Crystal; Space group; Case; Method; Result
TaSiC2; P-4m2; -; DFT (r2SCAN); "second-order elastic constant C13 144.6 GPa; second-order elastic constant C33 343.1 GPa; second-order elastic constant C44 77.37 GPa; isotropic Poisson ratio (VRH) 0.347; v_L (polycrystal) 6.162 km/s; v_t (polycrystal) 2.979 km/s"
InSc2N3; P-3m1; -; DFT (PBEsol); "second-order elastic constant C13 101.7 GPa; second-order elastic constant C33 385.6 GPa; second-order elastic constant C44 101.6 GPa; isotropic Poisson ratio (VRH) 0.245; v_L (polycrystal) 7.911 km/s; v_t (polycrystal) 4.600 km/s"
VWC2; P-6m2; -; DFT (r2SCAN); "second-order elastic constant C13 160.2 GPa; second-order elastic constant C33 844.5 GPa; second-order elastic constant C44 166.6 GPa; direction-averaged Drude plasma frequency 3.931 eV; Drude plasma frequency for light polarized in the basal plane 4.475 eV; Drude plasma frequency for light polarized along c 2.512 eV"
ZnBeS2; P3m1; -; DFT (PBEsol); "second-order elastic constant C13 46.02 GPa; second-order elastic constant C33 191.2 GPa; second-order elastic constant C44 37.84 GPa; isotropic Poisson ratio (VRH) 0.279; v_L (polycrystal) 6.477 km/s; v_t (polycrystal) 3.588 km/s"
AlB2N2P; I-4m2; biaxially strained by -1.2% in the (001) plane; DFT (PBEsol); "second-order elastic constant C13 143.6 GPa; second-order elastic constant C33 425.9 GPa; second-order elastic constant C44 203.0 GPa; E(ε) − E(0) 3.563 meV per atom; average in-plane stress (tensile positive) -5.129 GPa; isotropic Poisson ratio (VRH) 0.205"
CuIr; P-6m2; -; DFT (PBEsol); "second-order elastic constant C13 159.6 GPa; second-order elastic constant C33 400.8 GPa; second-order elastic constant C44 63.45 GPa; direction-averaged Drude plasma frequency 6.024 eV; Drude plasma frequency for light polarized in the basal plane 6.685 eV; Drude plasma frequency for light polarized along c 4.412 eV"
SnSiO3; R-3; -; DFT (PBEsol); "second-order elastic constant C13 7.70 GPa; second-order elastic constant C33 23.31 GPa; second-order elastic constant C44 18.41 GPa; isotropic Poisson ratio (VRH) 0.183; v_L (polycrystal) 4.608 km/s; v_t (polycrystal) 2.871 km/s"
Mg2SrN2; P-3m1; biaxially strained by +0.8% in the (0001) plane; DFT (PBEsol); "second-order elastic constant C13 51.05 GPa; second-order elastic constant C33 180.6 GPa; second-order elastic constant C44 83.66 GPa; E(ε) − E(0) 1.154 meV per atom; average in-plane stress (tensile positive) 1.676 GPa; isotropic Poisson ratio (VRH) 0.194"
TiSi2C3; I-4m2; +2% biaxial strain in the (001) plane; DFT (PBEsol); "second-order elastic constant C13 131.7 GPa; second-order elastic constant C33 282.3 GPa; second-order elastic constant C44 81.41 GPa; E(ε) − E(0) 8.825 meV per atom; average in-plane stress (tensile positive) 6.271 GPa; isotropic Poisson ratio (VRH) 0.293"
calcite-type AlBO3; R-3c; -; DFT (PBEsol); "second-order elastic constant C13 93.92 GPa; second-order elastic constant C33 329.0 GPa; second-order elastic constant C44 113.6 GPa; isotropic Poisson ratio (VRH) 0.230; v_L (polycrystal) 10.66 km/s; v_t (polycrystal) 6.319 km/s"
RuAl; P6_3/mmc; -; DFT (PBEsol); "second-order elastic constant C13 157.8 GPa; second-order elastic constant C33 365.3 GPa; second-order elastic constant C44 122.6 GPa; direction-averaged Drude plasma frequency 7.271 eV; Drude plasma frequency for light polarized in the basal plane 5.071 eV; Drude plasma frequency for light polarized along c 10.35 eV"
AlNiRhTi; P4mm; -; DFT (PBEsol); "second-order elastic constant C13 175.3 GPa; second-order elastic constant C33 237.5 GPa; second-order elastic constant C44 88.57 GPa; direction-averaged Drude plasma frequency 4.303 eV; Drude plasma frequency for light polarized in the basal plane 3.676 eV; Drude plasma frequency for light polarized along c 5.340 eV"